At the RPBE level, the (10-10) surface of Pd5Cu12As6 [P31m] (remark: on the PdCu4As2 side of (10−10), next to As and Cu) shows a dissociation barrier of adsorbed O2 (RPBE) of 0.05 eV and a DFT-RPBE energy of side-by-side O2 dissociation products of -1.99 eV. According to RPBE, the (010) PtGe4 surface [Ccce, No. 68] (remark: on (010), next to Ge) has a dissociation barrier of adsorbed O2 (RPBE) of 0.09 eV and a DFT-RPBE energy of side-by-side O2 dissociation products of -3.93 eV.